compound; symmetry; case; theory; remark; atomic spin population (Voronoi partitioning) [electrons]
HfO2; Pca21; Al on Hf's site next to interstitial H, charge -1, spin 1/2, about C1 symmetry, nucleus: Hf with 7 O at 2.03 to 2.27 Å, 5.91 Å from the atom with the most spin; DD-PBE0 on HSE06 geometries; "this charge is never the stable one; the electron may be partly the host's own"; 0.004
4H-silicon carbide; P6₃mc; Cl_C-P_Si pair, 4H polytype, charge +1, spin 1/2, on the hexagonal site of C and the hexagonal site of Si, about Cs symmetry, nucleus: Si with 4 C at 1.89 to 1.90 Å, 2.65 Å from the atom with the most spin; PBEsol on HSE06 geometries; -; 0.046